DFT results

Al3 As1 In1 P3 (Cm), neutral missing In atom (V(In)), simulation box of 48 atoms
functional: OFR2
remark: doubtful: the moment doesn't fit the electron count, so bands are partly filled on this k-mesh
net spin moment of the cell: 2 μB
largest spin moment on one atom: 0.306 μB

As1 P1 (C2/m), freestanding sheet, 2-layer-thick film
functional: rVV10
electron affinity: 4.39 eV

Ge4 Se5 Sn4 Te3 (Pm), freestanding sheet, number of layers: 1
functional: DFT (LDA)
remark: doubtful: the cells may differ in a second way, such as a distortion that only some of them made, so their differences needn't come from the stated change
hole mass (harmonic mean over directions): 0.193 m_e

Co1 P1 S1 (Pca21), (100) surface plane, 10.7 Å thin film
functional: HSE12s
electron affinity: 4.48 eV

F6 Nb1 Zn1 (P312), (11-20) surface plane, 12.5 Å thin film
functional: DFT-r2SCAN
surface energy: 0.83 J/m²

Ta8 Zn1, (110)-cut slab, ~14 Å thick, outermost Ta replaced by Nb
functional: DFT (LDA)
density of states within about 0.2 eV of the Fermi level: 0.944 states/eV per atom

B2 YbIn
functional: DFT-PBEsol
remark: doubtful
density of states within about 0.4 eV of the Fermi level: 5.122 states/eV per atom

Ni8 Pt1 (I4/mmm)
functional: PET-OMat-S (machine-learned potential)
shear modulus (Hill average): 90.32 GPa
Young's modulus (Hill average): 236.4 GPa
elastic constant C11: 350.0 GPa
elastic constant C12: 103.2 GPa
elastic constant C13: 167.1 GPa
elastic constant C33: 281.3 GPa

Ni3 Ti1 Zn2 (P-3m1), (10-10) surface plane, 7.1 Å thin film
functional: r2SCAN+rVV10
density of states within about 0.2 eV of the Fermi level: 0.662 states/eV per atom

Ba2CdBi2 (Cmc21), neutral Cd vacancy, 30-atom cell
functional: DFT-HSE06
theoretical widest gap near the Fermi level: 0.468 eV
theoretical gap between filled and empty levels: 0.000 eV

F6 Mo1 Sr1 (I4/m)
functional: AM05
net moment: 0.25 μB per atom

Nb1 Ru3 Ti2, (110)-cut slab, ≈9-Å-thick layer, film plane {110} in the underlying cubic frame, outermost Ru exchanged for Ir
functional: DFT-HSE06
work function: 4.64 eV

YAgS2 (P3m1), (11-20) surface, 8.0 Å film
functional: DFT-r2SCAN
electron affinity: 2.76 eV

Nb2 Ru7 Ta2 Ti3 (Pm), neutral missing Ru atom (V(Ru)) (site 3 of 7), simulation box of 28 atoms
functional: r2SCAN+SOC
density of states within about 0.4 eV of the Fermi level: 0.592 states/eV per atom

Ga2 In6 Se7 Te1 (Cm), freestanding sheet, 2-layer-thick film
functional: rVV10
cleavage energy: 0.34 J/m²

Al3 Ga2 In2 P7 (R3m), neutral missing In atom (V(In)) (site 1 of 2), simulation box of 42 atoms
functional: DFT-PBEsol
remark: doubtful: the moment doesn't fit the electron count, so bands are partly filled on this k-mesh
theoretical widest gap near the Fermi level: 0.238 eV
theoretical gap between filled and empty levels: 0.000 eV

Ag2 S1 Sn1 Te3 Zn1 (Cm), Bi replacing Te (Bi(Te)) (site 2 of 2), sublattice concentration 1/12
functional: BEEF-vdW
remark: doubtful: it includes the strain energy of another functional's geometry
substitution energy: 0.77 eV

As1 Ga1 In4 Sb4 (Imm2), (100) surface plane, 9.0 Å thin film
functional: DFT-r2SCAN
ionization potential: 4.77 eV

Be1 Te2 Zn1, (010)-cut slab, ~8 Å slab cut parallel to {11-20} of the hexagonal parent structure, with Se occupying the outermost Te sites
functional: DFT-PBEsol
ionization potential: 5.59 eV

Fr2 Ga3 (Fmmm), Zn replacing Ga (Zn(Ga)) (5-fold site), sublattice concentration 1/18
functional: DFT-r2SCAN
lattice constant a: 8.885 Å
lattice constant b: 8.875 Å
lattice constant c: 17.31 Å
mean distance from the doped site to its 5 nearest neighbours: 2.632 Å
change in volume per atom: -0.443 %

Ga2 In1 Pd8 (Immm), (001) surface plane, 12.1 Å thin film
functional: DFT-PBEsol
density of states within about 0.2 eV of the Fermi level: 0.442 states/eV per atom

Al1 Ga5 Sn1 (P4/mmm), neutral H interstitial (H(i)), pure-element reservoirs, 28-atom supercell
functional: DFT-r2SCAN
defect formation energy: 1.52 eV

Cu1 Mg3 Y3 Zn2 (P-62m), (10-10) surface plane, 6.4 Å thin film
functional: DFT-HSE06
remark: doubtful: it includes the strain energy of another functional's geometry
surface energy: 1.25 J/m²

Ba8 Fe1 Ga3 Se4 (Cm)
functional: SevenNet-l3i5 (machine-learned potential)
bulk modulus: 17 GPa